First-principles data

When conduction-band electrons in tetragonal BaAu2F8 (barium gold fluoride) (space group I-4) is calculated with HSE06 + SOC (remark: The electrons are so heavy that they may hop rather than move in bands, which the calculation assumes), the Seebeck coefficient at 300 K and a carrier concentration of 1e+18 cm⁻³ is -750 uV/K, the Seebeck coefficient at 300 K and a carrier concentration of 1e+19 cm⁻³ is -552 uV/K, the Seebeck coefficient at 300 K and a carrier concentration of 1e+20 cm⁻³ is -354 uV/K and the Seebeck coefficient at 300 K and a carrier concentration of 1e+21 cm⁻³ is -157 uV/K.
We ran HSE06 + SOC on p-type carriers in tetragonal Al2GeTe (space group I-42d) and found that its Seebeck coefficient at 300 K and a carrier concentration of 1e+18 cm⁻³ is 413 uV/K, its Seebeck coefficient at 300 K and a carrier concentration of 1e+19 cm⁻³ is 241 uV/K, its Seebeck coefficient at 300 K and a carrier concentration of 1e+20 cm⁻³ is 121 uV/K and its Seebeck coefficient at 300 K and a carrier concentration of 1e+21 cm⁻³ is 45 uV/K.
We ran r²SCAN + SOC on conduction-band electrons in orthorhombic ε-gallia and found that its Seebeck coefficient at 300 K and a carrier concentration of 1e+18 cm⁻³ is -320 uV/K, its Seebeck coefficient at 300 K and a carrier concentration of 1e+19 cm⁻³ is -141 uV/K and its Seebeck coefficient at 300 K and a carrier concentration of 1e+20 cm⁻³ is -38 uV/K.
We ran HSE06 + SOC on conduction-band electrons in tetragonal Cd4Te2SeS (space group I-42m) and found that its Seebeck coefficient at 300 K and a carrier concentration of 1e+18 cm⁻³ is -224 uV/K, its Seebeck coefficient at 300 K and a carrier concentration of 1e+19 cm⁻³ is -78 uV/K and its Seebeck coefficient at 300 K and a carrier concentration of 1e+20 cm⁻³ is -22 uV/K.
We ran r²SCAN + SOC on holes in Ba2WS5 (space group I4mm) (remark: The undoped crystal's own electrons and holes change the coefficient by 10 μV/K or more up to 10¹⁸ per cm³ at 600 K and up to 10¹⁹ at 900 K, and the second set's often at heavier doping and lower temperature too. Those values hang on the gap, and on giving electrons and holes the same relaxation time. r2SCAN usually makes a gap too narrow. HSE06 gives these bands a gap of 1.20 eV) and found that its Seebeck coefficient at 300 K and a carrier concentration of 1e+18 cm⁻³ is 492 uV/K, its Seebeck coefficient at 300 K and a carrier concentration of 1e+19 cm⁻³ is 297 uV/K, its Seebeck coefficient at 300 K and a carrier concentration of 1e+20 cm⁻³ is 128 uV/K and its Seebeck coefficient at 300 K and a carrier concentration of 1e+21 cm⁻³ is 48 uV/K.
We ran HSE06 + SOC on p-type carriers in monoclinic BiCdSe2I (space group C2/m) and found that its Seebeck coefficient at 300 K and a carrier concentration of 1e+18 cm⁻³ is 564 uV/K, its Seebeck coefficient at 300 K and a carrier concentration of 1e+19 cm⁻³ is 373 uV/K, its Seebeck coefficient at 300 K and a carrier concentration of 1e+20 cm⁻³ is 219 uV/K and its Seebeck coefficient at 300 K and a carrier concentration of 1e+21 cm⁻³ is 102 uV/K.
When p-type carriers in rhombohedral uranyl difluoride (space group R-3m) is calculated with r²SCAN + SOC, the Seebeck coefficient at 300 K and a carrier concentration of 1e+18 cm⁻³ is 661 uV/K, the Seebeck coefficient at 300 K and a carrier concentration of 1e+19 cm⁻³ is 463 uV/K, the Seebeck coefficient at 300 K and a carrier concentration of 1e+20 cm⁻³ is 269 uV/K and the Seebeck coefficient at 300 K and a carrier concentration of 1e+21 cm⁻³ is 104 uV/K.
When holes in SrZnHf2N4 (space group Cmcm) is calculated with HSE06 + SOC, the Seebeck coefficient at 300 K and a carrier concentration of 1e+18 cm⁻³ is 434 uV/K, the Seebeck coefficient at 300 K and a carrier concentration of 1e+19 cm⁻³ is 245 uV/K, the Seebeck coefficient at 300 K and a carrier concentration of 1e+20 cm⁻³ is 136 uV/K and the Seebeck coefficient at 300 K and a carrier concentration of 1e+21 cm⁻³ is 89 uV/K.
When holes in Ca2BiScO6 (space group P21/c) is calculated with r²SCAN + SOC, the Seebeck coefficient at 300 K and a carrier concentration of 1e+18 cm⁻³ is 742 uV/K, the Seebeck coefficient at 300 K and a carrier concentration of 1e+19 cm⁻³ is 544 uV/K, the Seebeck coefficient at 300 K and a carrier concentration of 1e+20 cm⁻³ is 349 uV/K and the Seebeck coefficient at 300 K and a carrier concentration of 1e+21 cm⁻³ is 170 uV/K.
When p-type carriers in tetragonal MgHgSi2P4 (space group I-4) is calculated with r²SCAN + SOC, the Seebeck coefficient at 300 K and a carrier concentration of 1e+18 cm⁻³ is 642 uV/K, the Seebeck coefficient at 300 K and a carrier concentration of 1e+19 cm⁻³ is 446 uV/K, the Seebeck coefficient at 300 K and a carrier concentration of 1e+20 cm⁻³ is 267 uV/K and the Seebeck coefficient at 300 K and a carrier concentration of 1e+21 cm⁻³ is 122 uV/K.
We ran r²SCAN + SOC on conduction-band electrons in orthorhombic disodium chromate (space group Cmcm) and found that its Seebeck coefficient at 300 K and a carrier concentration of 1e+18 cm⁻³ is -732 uV/K, its Seebeck coefficient at 300 K and a carrier concentration of 1e+19 cm⁻³ is -534 uV/K, its Seebeck coefficient at 300 K and a carrier concentration of 1e+20 cm⁻³ is -337 uV/K and its Seebeck coefficient at 300 K and a carrier concentration of 1e+21 cm⁻³ is -153 uV/K.
We ran DFT-HSE06 on p-type carriers in orthorhombic DySBr (space group Pmmn) and found that its Seebeck coefficient at 300 K and a carrier concentration of 1e+18 cm⁻³ is 508 uV/K, its Seebeck coefficient at 300 K and a carrier concentration of 1e+19 cm⁻³ is 311 uV/K, its Seebeck coefficient at 300 K and a carrier concentration of 1e+20 cm⁻³ is 126 uV/K and its Seebeck coefficient at 300 K and a carrier concentration of 1e+21 cm⁻³ is 42 uV/K.